Computed values

Task: estimate the r²SCAN+rVV10 result for adsorbed Nb cluster of size n = 6 on W(110) (most stable three-dimensional or standing geometry).
Answer: shortest Nb-Nb distance within the cluster 2.55 Å, shortest distance to a surface W atom 2.62 Å, net Bader charge on the cluster 1.47 e, net Hirshfeld spin moment on the cluster 0.0 μB and adhesion energy against the free cluster frozen in this shape (positive if bound) 22.48 eV

Q: What does RPBE on rescaled r²SCAN geometries give for interstitial C in Ir (Fm-3m) (most stable site, C next to 6 Ir, C taken from CH4 with release of H2) (remark: the same calculation in r2SCAN missed its lab check on heats of solution)?
A: The solution energy (without zero-point energy) is 3.91 eV and the solution energy (with zero-point energy from r2SCAN) is 3.37 eV.

Task: estimate the PBEsol ΔSCF on r²SCAN+rVV10 geometries result for an O atom (in C2F3O2; bonded to C, and to Si of the surface) of the adsorbed product of the step OH* + CF3COOH → O2CCF3* + H2O on (101)-oriented α-cristobalite SiO2 with a single-silanol surface concentration of 4.9 × 10¹⁴ cm⁻² (adsorption density 0.61 nm⁻²) (remark: not checked against measurements; the product may have lower forms).
Answer: core-level O 1s binding-energy shift (relative to O bonded to C in gaseous CF3COOH) 0.03 eV

Q: What does transition-state theory on PBE0-D3(BJ) give for the gas-phase reaction BMe2(O2CH) → BHMe2 + CO2 (remark: not checked against measurements)?
A: The log10 of the high-pressure rate constant in s⁻¹ (200 °C) is -1.1, the log10 of the high-pressure rate constant in s⁻¹ (300 °C) is 1.5 and the log10 of the high-pressure rate constant in s⁻¹ (400 °C) is 3.4.

Task: estimate the r²SCAN with HSE06 band edges result for Zn replacing Ga in monoclinic ordered Ga0.125Al0.875N (Cm) (atomically ordered alloy) (remark: a further charge may be stable; this method missed its lab check).
Answer: highest stable charge 0.00 e and lowest stable charge -1 e

Q: What does r²SCAN ΔSCF on r²SCAN+rVV10 geometries give for an F atom (bonded to Si, and to Mo of the surface) of intact adsorbed SiF4 on half-monolayer (2×1) phase of O in triply coordinated sites on Mo(110) (adsorption density 0.89 nm⁻²) (remark: its lab check passed, but had no case like this; partly dissociated, with a bond stretched by over 18%; at best metastable, as a reacted form is lower)?
A: The core-level F 1s binding energy (from the Fermi level, calibrated to one measured line) is 684.55 eV.

Q: What does r²SCAN give for tetragonal LaAuBi2 (P4/nmm) (r²SCAN geometry) (remark: without dispersion, so weakly bound layers or chains may lie too far apart)?
A: The ballistic conductance per area (across the (001) plane) is 0.219 ×10¹⁵ S/m², the ballistic conductance per area (across the (100) plane) is 0.405 ×10¹⁵ S/m², the ballistic conductance per area (across the (110) plane) is 0.358 ×10¹⁵ S/m², the ballistic conductance per area (across the (101) plane) is 0.386 ×10¹⁵ S/m² and the ballistic conductance per area (across the (111) plane) is 0.350 ×10¹⁵ S/m².

Q: What does transition-state theory on r²SCAN+rVV10 (no better than guessing on published processes) give for the initial uptake of methoxo(methyl)bis(methylcyclopentadienyl)hafnium after the inhibitor 3-hexyne (100 Pa; a full layer wherever it stays) on bare Cu(111) vs. a-SiO2 (4.1 OH/nm²) (precursor pressure of 10 Pa) (remark: this method missed its lab check on sticking probabilities; first steps on ideal surfaces, not a film's selectivity; one patch of a glass that a learned potential made; the reference surface relaxed to a lower form; the slab has a lower form; this approach missed its lab check on selectivity; uptake on Cu(111) is rough)?
A: The log10 of the uptake rate on Cu(111) over that on SiO2 (250 °C) is -27.5 and the log10 of the uptake rate on Cu(111) over that on SiO2 (350 °C) is -23.5.

Task: estimate the scalar-relativistic LDA result for the N–Fe pair (neutral atoms, isolated) (ΔE = E_pair − ΣE_atom, lowest electronic state identified) (remark: not checked against measurements).
Answer: interaction energy (0.125 Å apart) 8943.4 eV, interaction energy (0.15 Å apart) 6499.2 eV, interaction energy (0.2 Å apart) 3705.3 eV, interaction energy (0.25 Å apart) 2279.9 eV, interaction energy (0.3 Å apart) 1497.6 eV and interaction energy (0.35 Å apart) 1037.2 eV

Task: estimate the r²SCAN+rVV10 result for GaMe3 adsorbed on bare Pt(111) (coverage 0.94 per nm², reacted: split into GaCH3 (on Pt) and 2 × CH3 (on Pt), 2 Ga-C bonds opened).
Answer: shortest bond from adsorbate Ga to surface Pt 2.44 Å and shortest bond from adsorbate C to surface Pt 2.06 Å

Task: estimate the r²SCAN result for an O atom (bonded to 4 Zn; 3.75 Å from the defect) at interstitial H (charge +1; as a hydroxyl; nearest metals Zn at 2.3 Å, Zn at 2.4 Å, Ga at 2.5 Å, Zn at 2.5 Å and Zn at 2.6 Å) in amorphous Ga-Zn oxide (Ga:Zn = 1:2) (remark: not checked against measurements; a learned potential made the glass; without the cell's charged background, about 0.2 eV higher per unit of positive charge; with the core hole its sign may differ).
Answer: initial-state O 1s binding-energy shift (relative to its element's mean in the defect-free film) -0.28 eV and initial-state O 1s binding-energy shift (relative to the same atom without the defect) -0.08 eV

Q: What does rev-vdW-DF2//r²SCAN+rVV10 give for bis(ethylcyclopentadienyl)ruthenium adsorbed on a full inhibitor layer of aniline (bound by aniline + OH* → C6H6N* + H2O; 4.5 per nm²), less one molecule per cell, on amorphous Al2O3 with 7.2 OH per nm² (1.11 nm² cell) (remark: not checked against measurements; crowded by its periodic images; one patch of a glass that a learned potential made; the slab has a lower form)?
A: The molecular adsorption energy (negative if bound) is -0.66 eV.

Q: What does ωB97M-V//r²SCAN+rVV10 give for the reaction O-H* + Zr(NMe2)4 → O-Zr(NMe2)3* + HNMe2 (first ligand exchange) on hydroxylated β-Ga2O3(010) surface (5.8 terminal OH nm⁻², 5.8 bridging OH nm⁻²) (1.37 nm² surface cell) (remark: not checked against measurements; other bonds change too)?
A: The reaction energy (from the separated reactants to the separated products) is -1.82 eV, the reaction energy (from the separated reactants to the adsorbed products, before desorption) is -2.82 eV and the desorption energy of the gaseous product is 1.00 eV.

Q: What does HSE06 on r²SCAN geometries give for the extrinsic-type stacking fault on the (111) plane of cubic gallium(III) nitride (F-43m) (remark: not checked against measurements)?
A: The fault energy is -71.7 mJ/m².

Q: What does scalar-relativistic ωB97M-V give for the Cr–Ru pair (neutral atoms, isolated) (ΔE = E_pair − ΣE_atom, lowest electronic state identified) (remark: not checked against measurements)?
A: The interaction energy (2 Å apart) is -1.078 eV.

Q: What does ωB97M-V//ωB97X-D3(BJ) give for the reaction CoCl(NH2)(g) → CoCl(g) + NH2(g) (remark: not checked against measurements)?
A: The bond dissociation energy at 0 K is 3.28 eV.

Q: What does rev-vdW-DF2 give for subsurface interstitial F under the Cu(111) surface (2.0 F atoms/nm², most stable site up to 2.15 Å deep)?
A: The height of F above the clean surface's top atoms is -1.02 Å, the distance from F to the nearest Cu is 2.00 Å and the Bader charge of F is -0.73 e.

Task: estimate the r²SCAN+rVV10 result for MoCl5 adsorbed on a full inhibitor layer of butanethiol (bound by BuSH → C4H9S* + ½ H2; 5.6 per nm²) on clean TiN(100) surface (1.78 nm² supercell) (remark: not checked against measurements; the adsorbed precursor is ionized, so this holds only at about one per cell; the reference layer relaxed to a lower form).
Answer: molecular adsorption energy (negative if bound) -1.02 eV

Task: estimate the RPBE result for trivalent Si center back-bonded to two Si atoms and one O atom near the interface of Si(001)/SiO2/HfO2 (0.6 Å into the Si from interface 1, the upper (001) face of Si against SiO2, total charge 0, reaction: Si• + H2S → Si-SH + H) (remark: one path at one site in one model; the released atom ends up bonded, not free; more than one step, with one saddle converged; not checked against measurements).
Answer: energy of the transition state relative to the neutral dangling bond alone and H2S in the gas 1.91 eV

Q: What does rev-vdW-DF2 give for an adlayer of OH on Al-terminated Al3Ta(110) (1.4 nm² cell) (remark: not checked against measurements; the surface itself rearranges; at best metastable in rev-vdW-DF2)?
A: The mean formation energy per adsorbate (20.1 per nm², against H2O(g) and H2(g)) is -1.14 eV.

Q: What does r²SCAN+rVV10 give for Sn(NMe2)4 adsorbed on 4H-SiC(0001), with one H on each top Si atom (undissociated, 1.02 molecules/nm²)?
A: The deformation energy of the surface is 0.00 eV, the deformation energy of the adsorbate is 0.01 eV, the interaction energy of the deformed adsorbate and surface is -0.52 eV and the nonlocal dispersion term of the adsorption energy is -0.47 eV.

Q: What does HSE06-D3(BJ)//r²SCAN+rVV10 give for the reaction Cu(hfac)* + H* (on O) → Cu vacancy holding 1 H + Cu(hfac)(g) at a top Cu atom (originally bonded to 1 O) on clean Cu2O(111) surface (1.24 nm² surface cell) (remark: not checked against measurements; its electronic state is in doubt)?
A: The desorption energy of the etch product is 3.96 eV.

Task: estimate the ωB97M-V/SMD//B3LYP-D4 result for the aqueous cleavage of the In-Sb bond of InCl2(H2O)-SbH2 (a cluster model of InSb) by OH⁻ (3 further explicit waters, etchant at 1 mol/L, hydrolysis) (remark: this method missed its lab check; includes the metal's uptake of water; the metal may hold too few waters).
Answer: electronic energy of the reactant complex relative to the separated reactants -111.7 kJ/mol, electronic energy of the intermediate relative to the separated reactants (with the bond broken and no new group other than water on the metal) -10.5 kJ/mol, electronic energy of the second transition state relative to the separated reactants (H transfer) 22.9 kJ/mol and electronic energy of the product complex relative to the separated reactants -46.9 kJ/mol

Task: estimate the HSE06-D3//r²SCAN+rVV10 result for Ge(100)-(2×1) with one SH and one H on each dimer (SH all on the same side of the row) and adsorbed AlCl3 (undissociated, 0.78 molecules/nm²) (remark: not checked against measurements).
Answer: adsorption energy (against half a free Al2Cl6 molecule) -0.78 eV

Task: estimate the HISS result for N on O's site in wurtzite ZnO (P63mc) (net spin 1 μB at charge 0 and 0 μB at charge -1) (remark: this level is far from its measurements).
Answer: mass-weighted displacement ΔQ between the charge states (0/-1) 2.29 amu^½ Å and largest displacement of an atom between the charge states (0/-1) 0.18 Å

Task: estimate the scalar-relativistic MP2 result for the Na–Mg pair (neutral atoms, isolated) (ΔE = E_pair − ΣE_atom, lowest electronic state identified) (remark: not checked against measurements).
Answer: interaction energy (0.35 Å apart) 907.3 eV, interaction energy (0.4 Å apart) 645.8 eV, interaction energy (0.45 Å apart) 476.0 eV, interaction energy (0.5 Å apart) 363.3 eV, interaction energy (0.6 Å apart) 234.8 eV and interaction energy (0.7 Å apart) 156.7 eV

Task: estimate the RPBE//rev-vdW-DF2 result for the reaction SiH2CH2CHCH2* → SiHCH2CHCH2* + H* on Ni/Si-terminated NiSi(111) (remark: not checked against measurements; the surface itself rearranges).
Answer: reaction energy (each species adsorbed separately) -0.64 eV

Q: What does rev-vdW-DF2 give for PF adsorbed on the Co/Si-terminated CoSi(100) surface?
A: The shortest bond from adsorbate P to surface Co is 2.15 Å, the shortest bond from adsorbate P to surface Si is 2.29 Å and the F-P bond length within the adsorbate is 1.65 Å.

Task: estimate the rev-vdW-DF2//r²SCAN+rVV10 result for the reaction Si-H* + AcOH → Si-OAc* + H2 (AcOH = acetic acid) on Si(100)-(2×1), with one H on each dimer atom (1.18 nm² cell) (remark: r2SCAN+rVV10 missed its lab check on barriers).
Answer: activation barrier (from the adsorbed state) 1.06 eV and transition-state energy (relative to the separated reactants) 0.73 eV

Task: estimate the harmonic transition-state theory on RPBE//rev-vdW-DF2 result for the reaction CO* → C* + O* on Al/Ni-terminated NiAl(110) precovered with 4.3 CO per nm² (0.94 nm² cell).
Answer: log10 of the forward rate constant in s⁻¹ (200 °C) -9.9, log10 of the forward rate constant in s⁻¹ (300 °C) -6.1, log10 of the forward rate constant in s⁻¹ (400 °C) -3.5, log10 of the backward rate constant in s⁻¹ (300 °C, per site at unit coverages) -3.7 and log10 of the reaction probability per collision from the gas (300 °C, if the layer doesn't block it) -15.2

Q: What does harmonic transition-state theory on r²SCAN+rVV10//rev-vdW-DF2 give for the reaction RuCl2(CO)2* → RuCl2(CO)* + CO* on Al-terminated RuAl(100) (remark: the same calculation in rev-vdW-DF2 missed its lab check on barriers)?
A: The log10 of the forward rate constant in s⁻¹ (200 °C) is -2.3, the log10 of the forward rate constant in s⁻¹ (300 °C) is 0.6, the log10 of the forward rate constant in s⁻¹ (400 °C) is 2.7 and the log10 of the backward rate constant in s⁻¹ (300 °C, per site at unit coverages) is 7.9.

Task: estimate the RPBE on r²SCAN geometries result for W replacing Hf in cubic hafnium mononitride (Fm-3m) (remark: not checked against measurements).
Answer: solution energy (against bulk W and bulk Hf) 3.47 eV